First-principles data

Y2ZnCrO6 (P-1) by r2SCAN+U -> convex hull distance ΔE_hull 85 meV atom⁻¹, ρ_calc 5.81 g/cm³